DFT results

WMoS2Se2 (P-6m2) (at 6 GPa) was studied in GFN1-xTB (tight binding) (remark: without LO-TO splitting), where its top zone-centre optical mode equals 415 cm⁻¹.
PbSnSSe (C2) was studied in HSE03 (remark: doubtful: the step to a band edge, which was taken from another method's bands, may not hold here), where its calculated band gap Eg equals 0.00 eV.